{"formula": "MnCoB", "sg": "Ima2", "xc": "PBEsol", "remark": "doubtful: the cell and its end members may not have kept one structure", "enthalpy of mixing ΔH_mix from the I4/mcm end members Mn2B and Co2B [meV/atom]": 40.08}